Simulation summary

| Compound | Symmetry | System | Theory | V/N [Å^3/atom] |
|---|---|---|---|---|
| CaAg4P2 | Cmmm, no. 65 | ε_biax = -1.6% in the (001) plane | vdW-DF-C09 | 17.8 |
| ordered Na2AuP0.5Sb0.5 | Amm2, no. 38 | - | PBEsol | 23.3 |